Computed values

* trigonal Al2 B1 Ga1 Sb4 [P3m1, No. 156]: PET-MAD-S 1.6 (machine-learned potential) lowest optical phonon frequency at Γ (imaginary shown as negative) 43.22 cm-1
* NbV4MoC6 [P-6m2]: PET-OMat-S (machine-learned potential) lowest optical phonon frequency at Γ (imaginary shown as negative) 71.89 cm-1
* Hf1 S1 Se1, nanosheet, +2.4% biaxial strain in its plane: PW91 lowest optical phonon frequency at Γ (imaginary shown as negative) 98.58 cm-1
* trigonal Al1 As1 In2 P2 [P3m1, No. 156]: GFN1-xTB (tight binding) lowest optical phonon frequency at Γ (imaginary shown as negative) 30.72 cm-1